First-principles data

underdense amorphous InGaZnO<sub>4</sub> of density 5.24 g/cm³, Zn atom (bonded to 4 O; 3.02 Å from the defect) at an O vacancy (charge +2; the missing O was bonded to 2 Ga and 1 Zn; nearest metals Ga at 2.2 Å, Zn at 2.3 Å, Ga at 2.6 Å, Zn at 3.0 Å and Ga at 3.3 Å) by HSE06 on r2SCAN geometries (remark: such values missed their lab check; a learned potential made the glass; the structure isn't a minimum in HSE06; includes a lasting rearrangement of the glass) -> ⁶⁷Zn quadrupole coupling C_Q (eQV_zz/h) 17.3 MHz
polar orthorhombic (Pca21) HfO2 with Ti on 6.25% of the cation sites, (111) film at 0% biaxial strain, one quasi-random Hf30Ti2O64 cell, single domain, axis 1 the long one and 3 along the polarization as counted from fluorite by r²SCAN (remark: not checked against measurements) -> elastic modulus C44 93 GPa, elastic modulus C55 82 GPa, elastic modulus C66 131 GPa
Si<sub>3</sub>N<sub>4</sub>/Si(001) interface, N atom (bonded to 1 H at 1.02 Å and 2 Si at 1.75 to 1.76 Å; 0.5 Å into the Si from the interface) in a stack by PBEsol ΔSCF on HSE06 geometries (remark: atoms' shifts narrowly missed their lab check; one small model of the interface; includes this model's interface dipole) -> N 1s core-electron binding energy shift (ΔCEBE), with the a-Si<sub>3</sub>N<sub>4</sub> interior average set to zero -0.02 eV, initial-state ΔBE(N 1s) vs. mean line in the a-Si<sub>3</sub>N<sub>4</sub> interior 0.31 eV, final-state contribution to the N 1s core-level shift relative to the mean line inside the amorphous Si<sub>3</sub>N<sub>4</sub> -0.33 eV
bare monoclinic ZrO2(-111), C atom (bonded to 3 H and C; one of 2 alike) of intact adsorbed acetylacetone (enol), coverage 0.75 per nm² by HSE06 ΔSCF on r2SCAN+rVV10 geometries (remark: its lab check passed, but had no case like this; at best metastable, as a reacted form is lower) -> C 1s core-electron binding energy (CEBE) from the adsorbate-free substrate's vacuum level on a scale anchored to one measured line 289.85 eV
bare Ru(0001), reaction [C4H9S]* + HfI4 → I* + [C4H9S]HfI3 at a full inhibitor layer of butanethiol (bound by BuSH → C4H9S* + ½ H2; 5.7 per nm²), less one molecule per cell,, 1.57 nm² cell by r2SCAN+rVV10 (remark: not checked against measurements; the separated products may be too high) -> overall reaction energy, separated reactants to separated products 0.20 eV
Cl substituting for Co at the coincidence interface of B20 CoSi(001) with two sheets of graphene, substituting on the most open Co site, one solute atom per 0.77 nm², matched at 4:15 surface cells, rotated by 15°, graphene strained by 0.8% and -3% by r2SCAN+rVV10 (remark: not checked against measurements; an idealized interface, with no sites tried inside the graphene; may not be fully relaxed; the host has moments that may be an artifact; the interface was relaxed in a higher electronic state; the solute relaxes over 1 Å off that site) -> solute binding energy relative to a substitutional site in bulk CoSi, negative if bound -6.12 eV
abstraction SiH<sub>3</sub>N(CH<sub>3</sub>)<sub>2</sub>(g) + OH(g) → SiH<sub>3</sub>N(CH<sub>2</sub>)(CH<sub>3</sub>)(g) + H<sub>2</sub>O(g) by ωB97X-D3(BJ) -> entropy of reaction at 298 K and 1 bar 17.0 J/(mol K), ΔZPVE from reactants to products -3.1 kJ/mol
N vacancy with added 2 H near the interface of SiO2 on GaN(1-100), 0.5 Å into the GaN from interface 1 by HSE06 (remark: one site in one model; the defect moves or rebonds away from this site) -> total spin moment in charge state -1 0.00 μB
TiI3 on the Si-terminated (021) facet of TiSi2 in the C49 structure (axis convention a < c < b) by detailed balance with unit sticking on r2SCAN+rVV10//rev-vdW-DF2 (remark: the same calculation in rev-vdW-DF2 missed its lab check on binding energies) -> log10 of the desorption rate constant in s⁻¹ at 200 °C -11.2, log10 of the desorption rate constant in s⁻¹ at 300 °C -6.1, log10 of the desorption rate constant in s⁻¹ at 400 °C -2.5
freestanding HfO<sub>2</sub> membrane with (001) faces and 8 cation layers, derived from the polar oIII polymorph (Pca2_1), polar axis c, in-plane lattice relaxed, with areas as cut, bare, faces named by its polarization as cut by HSE06 on r2SCAN+rVV10 geometries (remark: not checked against measurements; the film left that phase as it relaxed, and what it became depends on the search; the k-mesh can miss a band edge) -> ionization energy at the positive polar face 8.46 eV, ionisation potential at the negatively polarised face 8.46 eV, EA of the positively polarized surface 2.90 eV, depth of the conduction band minimum below the vacuum level of the negative polar face 2.90 eV, computed bandgap (counting any surface states) 5.56 eV
beta-silicon nitride, nitrogen vacancy (V<sub>N</sub>), on the N site with 3 Si neighbours at a mean 1.74 Å, net spin 1 μB at charge -2 and 0 μB at charge -3 by HISS (remark: a lower electronic state was found; such values missed their lab check) -> lattice relaxation energy in charge state -2, starting from the relaxed structure of charge state -3 1.14 eV, S (q = -2, from the q = -3 geometry) 19, effective mode energy in charge state -2, one-dimensional -2/-3 configuration coordinate 52 meV, lattice relaxation energy in charge state -3, starting from the relaxed structure of charge state -2 1.01 eV, S (q = -3, from the q = -2 geometry) 16, effective mode energy in charge state -3, one-dimensional -2/-3 configuration coordinate 54 meV
gaseous Al(SiCl3)Cl2, name: dichloro(trichlorosilyl)aluminium by ωB97M-V without VV10//ωB97X-D3(BJ) -> μ 0.22 D
ZB gallium(III) arsenide, nitrogen dopant on an arsenic site next to hydrogen in an interstitial position (N<sub>As</sub>–H<sub>i</sub>), charge +1 by r²SCAN -> mean Bader charge per atom for 3 Ga atoms lying 2.2 Å from the defect center 0.87 e, Bader partial charge q on one gallium atom lying 3.0 Å from the defect center 0.59 e, mean Bader charge per atom for 4 As atoms lying 3.9 Å from the defect center -0.67 e, mean Bader charge per atom for 3 As atoms lying 4.0 Å from the defect center -0.66 e, mean Bader charge per atom for 3 As atoms lying 4.1 Å from the defect center -0.67 e, Bader partial charge q on one gallium atom lying 4.7 Å from the defect center 0.67 e
pair of neutral Sr and Tl atoms in vacuum, lowest electronic state found, spin-unrestricted by scalar-relativistic r2SCAN -> difference between the numbers of majority- and minority-spin electrons at 0.8 Å 1, difference between the numbers of majority- and minority-spin electrons at 0.9 Å 1, difference between the numbers of majority- and minority-spin electrons at 1 Å 1, difference between the numbers of majority- and minority-spin electrons at 1.1 Å 1, difference between the numbers of majority- and minority-spin electrons at 1.2 Å 1, difference between the numbers of majority- and minority-spin electrons at 1.3 Å 1
vacancy on an O site in an W(110)/a-HfO<sub>2</sub>/W(110) stack enriched by 6.2 O atoms per square nanometre, 8.0 Å from the electrode's outer plane at interface 2, in the amorphous HfO2, at a site bonded to 3 Hf, 8.8×10¹³ per cm² by LAK (remark: one site in one model; not checked against measurements) -> defect formation energy at the electrode Fermi level, referenced to O<sub>2</sub> molecules 7.08 eV, O scavenging energy, site to electrode interstitial (negative if favorable) 7.57 eV, relocation energy of oxygen from this site to the nearest interface (negative if favorable) 2.81 eV
the gas-phase dissociation Rh(MeCp) → Rh + MeCp by r2SCAN-D4//ωB97X-D3(BJ) (remark: not checked against measurements; a ground state's spin is unsure; an atom's spin-orbit lowering may be too small) -> BDE(0 K) 3.02 eV
B2 IrAl [Pm-3m, #221] by optB88-vdW//rev-vdW-DF2 (remark: not checked against measurements) -> Gibbs free energy of formation at 200 °C (harmonic approximation) -0.925 eV/atom, Gibbs free energy of formation at 300 °C (harmonic approximation) -0.921 eV/atom, Gibbs free energy of formation at 400 °C (harmonic approximation) -0.916 eV/atom
Ge(111) with a chemisorbed hydrogen overlayer, band of the antisymmetric As-H stretch of AsH2 bonded to Ge (one mode per cell) at the reacting site after the step AsH3(g) + H* → AsH2* + H2(g) (at a surface Ge atom), 1.2 nm² cell by rev-vdW-DF2 (remark: the product may have lower forms) -> mean bond distance of the stretching bonds 1.538 Å
freestanding HfO<sub>2</sub> membrane with (100) faces and 6 cation layers, derived from the polar oIII polymorph (Pca2_1), polar axis c, 1×2 cell, bare, doped with 2 Al for Hf and 1 O vacancy per 51 Å² cell, dopants in the second cation layer by r2SCAN+rVV10 (remark: not checked against measurements; the doped film is only metastable) -> average effective coordination number (ECN) of aluminum atoms 4.0, average Al–ligand distance in the first coordination shell 1.790 Å, average Bader charge of Al 2.49 e, shortest Al–Al distance 4.65 Å, smallest separation between aluminum and a vacant oxygen site 2.56 Å, average change in host bond vectors far from the dopant sites 0.03 Å
reaction MoHCp2* → MoCp2* + H* on Mo(321) by optB88-vdW//rev-vdW-DF2 (remark: the same calculation in rev-vdW-DF2 missed its lab check) -> energy barrier for the surface reaction from the adsorbed initial state 0.04 eV
aqueous cleavage of the Si-Si bond of Si(BH3⁻)(SiH3)(OH)-SiH3 (a cluster model of silicon with boron) by HF, 3 further explicit waters, etchant at 1 mol/L, direct path with no adduct by ωB97M-V/C-PCM//B3LYP-D4 (remark: this method missed its lab check) -> complexation free energy at 25 °C (reactant complex minus separated reactants) 17.3 kJ/mol, Gibbs energy of the first transition state relative to the separated reactants (Si-F forms, Si-Si breaks and 2 H transfers, 25 °C) 103.6 kJ/mol, Gibbs free energy of the intermediate (bond cleaved, new group on the central atom) relative to the separated reactants at 25 °C 67.7 kJ/mol, Gibbs free energy of the product complex relative to the separated reactants at 25 °C -95.8 kJ/mol
Rh(111) with a top layer of composition Rh0.75Ni0.25 by RPBE (remark: the program warned about an electronic state; the added element's arrangement is assumed) -> work function 4.87 eV
methyl-functionalized amorphous SiO<sub>2</sub> (model of SiOCH) with 2.8 Si-CH<sub>3</sub>/nm² and 1.4 OH/nm², acetylacetone (enol) adsorbed, 1.45 nm² cell by transition-state theory on optB88-vdW//r2SCAN+rVV10 (remark: not checked against measurements; one patch of a glass that a learned potential made; the slab may have a lower form) -> E<sub>a</sub>(molecular desorption, 250 °C) in the Arrhenius rate law 0.89 eV, common logarithm of k<sub>des</sub> in s⁻¹ for the molecularly adsorbed species leaving intact at 150 °C 6.8, common logarithm of k<sub>des</sub> in s⁻¹ for the molecularly adsorbed species leaving intact at 250 °C 8.9, common logarithm of k<sub>des</sub> in s⁻¹ for the molecularly adsorbed species leaving intact at 350 °C 10.3, common logarithm of k<sub>des</sub> in s⁻¹ for the molecularly adsorbed species leaving intact at 450 °C 11.2
TiO<sub>2</sub> in the rutile structure, (110) film at +2% biaxial strain, space group Ima2 by HSE06 on r2SCAN+rVV10 geometries (remark: not checked against measurements) -> computed bandgap 3.45 eV